DFT results

[r2SCAN meta-GGA] SrRh2F11 in I4/mcm: effective density of states at the valence band edge at room temperature = 8.2e+20 per cm³, energy offset ΔE to the next same-spin valence band = 0.02 eV, magnitude of the VBM offset between spin channels = 0.40 eV
[r2SCAN meta-GGA] CuAu5Ga2 in Pbam: interband contribution to ε2 at 0.5 eV = 131, interband contribution to ε2 at 0.75 eV = 67, interband contribution to ε2 at 1 eV = 38, interband contribution to ε2 at 1.25 eV = 30, interband contribution to ε2 at 1.5 eV = 26, interband contribution to ε2 at 2 eV = 19
[r2SCAN meta-GGA] Zr2Mg2Y3 in No. 65: magnetization M = 0.00 μ_B/atom
[r2SCAN meta-GGA] WCaSr2N4 in No. 31: volume = 18.5 Å³/atom
[r2SCAN+rVV10] CdHoCsTe3 in No. 63: second-order elastic constant C44 = 9.2 GPa, second-order elastic constant C55 = 18.5 GPa, second-order elastic constant C66 = 14.9 GPa
[r2SCAN meta-GGA] PaTcPO in P4/nmm: average volume of protactinium atoms by Bader partitioning = 17.9 Å3, average volume of technetium atoms by Bader partitioning = 15.0 Å3, average volume of phosphorus atoms by Bader partitioning = 17.1 Å3, average volume of oxygen atoms by Bader partitioning = 11.3 Å3
[r2SCAN meta-GGA] WNiP2 in P63/mmc: colour parameter L* = 74, a* (CIELAB colour) = 1, CIELAB b* = -3, C* (CIELAB color) = 3
[r2SCAN meta-GGA] YAgHfS4 in Imma: electron density-of-states effective mass = 0.43 m0, effective density of states in the conduction band at room temperature = 7e+18 per cm³, energy distance from the lowest conduction band to the next = 0.24 eV, hole effective mass mh* = 0.56 m0, valence band DOS mass = 0.75 m0, effective density of states at the valence band edge at room temperature = 1.6e+19 per cm³
[r2SCAN meta-GGA] MgRh2Sb in I4/mmm: DOS at EF with SOC = 0.34 per eV per atom
[r2SCAN meta-GGA] Zr2TiPdN in P4/mmm: 2p orbital population per N atom (occupied states) = 4.1, mean energy of the filled nitrogen 2p states measured from the Fermi level = -5.14 eV
[r2SCAN meta-GGA] Ru2CuO6 in No. 150: magnetization M = 0.12 μ_B/atom
[r2SCAN shifted to the HSE06 gap] Pb2Zn3(PO4)2(TeO3)2 in P21/c: energy at which direct absorption first reaches 1 per micrometre = 4.96 eV, calculated E_onset − Eg = 0.72 eV, energy at which direct absorption first reaches 10 per micrometre = 5.30 eV, α_direct at λ = 589 nm = 0.00 per μm, theoretical maximum power conversion efficiency of a 0.5 μm thick solar cell from direct absorption = 0.0 %
[r2SCAN meta-GGA] Y4NS3 in No. 139: Re(ε) at 633 nm = -4.6, absorptive part ε2 of the complex permittivity for 633 nm light = 1.7
[r2SCAN+U] CoLa4LiO8 in No. 65: Pugh ratio (K/G) = 1.80, longitudinal acoustic velocity = 6.07 km/s, transverse sound velocity = 3.43 km/s, average acoustic velocity = 3.81 km/s, Debye temperature = 483 K, minimal lattice thermal conductivity (k_min) = 1.3 W/m·K
[r2SCAN+U] BaDyFe2O5 in Pmma: second-order elastic constant C44 = 46.5 GPa, second-order elastic constant C55 = 44.0 GPa, second-order elastic constant C66 = 117 GPa
[r2SCAN meta-GGA] Fe2MnTi in No. 123: calculated band gap Eg = 0.00 eV